{"formula": "tetragonal Ga2InP2As", "sg": "I-4m2", "xc": "vdW-DF3-opt2", "harmonic mean of the directional hole effective masses [m₀]": 0.108}
{"formula": "ScAgSSe", "sg": "Cm", "xc": "r²SCAN", "harmonic mean of the directional hole effective masses [m₀]": 0.342}
{"formula": "orthorhombic Zn2Hg3S5", "sg": "Imm2", "xc": "AM05", "remark": "doubtful: the gap is so narrow that the bands may be inverted", "harmonic mean of the directional hole effective masses [m₀]": 0.123}
{"formula": "tetragonal AlPt2Zr2Sb", "sg": "I-42d", "xc": "GGA-PBEsol", "remark": "doubtful", "harmonic mean of the directional hole effective masses [m₀]": 0.777}
{"formula": "monoclinic SnCdGeO5", "sg": "C2/c", "xc": "r²SCAN", "remark": "doubtful", "harmonic mean of the directional hole effective masses [m₀]": 3.710}
{"formula": "trigonal FeNaO6Cl", "sg": "P312", "xc": "TASK", "remark": "doubtful", "harmonic mean of the directional hole effective masses [m₀]": 2.103}
{"formula": "tetragonal ZrSi4C5", "sg": "I-4", "xc": "GFN1-xTB (tight binding)", "remark": "doubtful", "harmonic mean of the directional hole effective masses [m₀]": 4.486}
{"formula": "Pb2Mg2S3Se", "sg": "Pmm2", "xc": "TM", "remark": "doubtful", "harmonic mean of the directional hole effective masses [m₀]": 0.553}
{"formula": "monoclinic In3AlGaBAs6", "sg": "Cm", "xc": "r²SCAN", "remark": "doubtful: the gap is so narrow that the bands may be inverted", "harmonic mean of the directional hole effective masses [m₀]": 0.088}
{"formula": "tetragonal TiAg2CaS4", "sg": "I-4", "xc": "r²SCAN", "harmonic mean of the directional hole effective masses [m₀]": 1.222}
{"formula": "hexagonal CdCaOS", "sg": "P6_3mc", "xc": "r2SCAN+D4", "harmonic mean of the directional hole effective masses [m₀]": 0.570}
{"formula": "trigonal TiSi4C5", "sg": "P3m1", "xc": "r2SCAN+D3(BJ)", "harmonic mean of the directional hole effective masses [m₀]": 0.717}